DFT results

ruthenium (space group P6_3/mmc), interstitial carbon atom paired with a substitutional sulfur atom on the ruthenium site, periodic simulation cell of 96 sites
functional: RPBE on rescaled r2SCAN geometries
remark: not checked against measurements; the interaction reaches far, so further shells and periodic images may matter; only an order of magnitude, with no vibrational entropy
log10 of the equilibrium association constant K = [XY]/([X][Y]) in dilute solution at 100 °C (pair and free-solute concentrations per host atom): 6.8
log10 of the equilibrium association constant K = [XY]/([X][Y]) in dilute solution at 400 °C (pair and free-solute concentrations per host atom): 4.1